Calculated properties

the reactant complex of the gas-phase ligand exchange MoHCp(CO)3 + AlCl3 → MoCpCl(CO)3 + AlHCl2 (spin-zero state) was studied in ωB97X-D3(BJ), where its length of the Mo–H bond that is cleaved in the reaction equals 1.74 Å, its Mayer bond order of the Mo–H bond broken in the reaction equals 0.58, its length of the Al–Cl bond that is cleaved in the reaction equals 2.11 Å, its Mayer bond order of the Al–Cl bond broken in the reaction equals 1.10, its Mo–Cl separation for the bond created by the reaction equals 3.96 Å and its Mayer bond index of the Mo-Cl bond that the reaction creates equals 0.02.